Simulation summary

[rev-vdW-DF2] Cl_ad on the Se-terminated surface of free-standing monolayer MoSSe (Janus 2H) (remark: not checked against measurements): binding energy of the free neutral atom to the sheet (positive if bound) = 1.12 eV
[HSE] F_ad on free-standing 1L 2H-WS₂ at ε_biax = −2% (remark: not checked against measurements): binding energy of the free neutral atom to the sheet (positive if bound) = 0.94 eV